Calculated properties

r2SCAN run on CoLiAs (001) surface in P4/nmm, #129, slab thickness = 12.1 Å finished: surface formation energy = 0.4 J/m²
PW91 run on LaB₆ (111) surface in Pm3̄m, #221, slab thickness = 4.8 Å (remark: doubtful: it includes the strain energy of another functional's geometry) finished: surface formation energy = 1.6 J/m²
PET-MAD-S 1.6 (machine-learned potential) run on TiZrCS (112̄0) surface in R3m, #160, slab thickness = 6.7 Å finished: surface formation energy = 2.3 J/m²
rSCAN run on HfSiO₄ (010) surface in Cmmm, #65, slab thickness = 6.6 Å (remark: doubtful: it includes the strain energy of another functional's geometry) finished: surface formation energy = 1.2 J/m²
PBEsol run on AlSc₂ (101̄0) surface in P6₃/mmc, #194, slab thickness = 4.2 Å finished: surface formation energy = 1.6 J/m²
MEAM (force field) run on L12 Ni3Pt in Pm-3m, (111) surface, 6.3 Å film finished: surface formation energy = 1.6 J/m²
MACE-MPA-0 (machine-learned potential) run on Mn₂CaGe₂ (100) surface in I4/mmm, #139, slab thickness = 5.9 Å finished: surface formation energy = 1.2 J/m²
PBE run on theta-Al2O3 in C2/m, (110) surface, 8.6 Å film finished: surface formation energy = 1.8 J/m²; vs observed: Al2O3 (phase not stated): mean surface energy = 0.905 J/m² (face)